1. antipolar orthorhombic (Pbca) HfO2 with Ca on 6.25% of the cation sites and compensating vacancies on 3.12% of the O sites, stress-free, one quasi-random Hf30Ca2O62 cell: HSE06 on r2SCAN+rVV10 geometries (remark: not checked against measurements) theoretical electronic band gap (counting any defect levels) 5.30 eV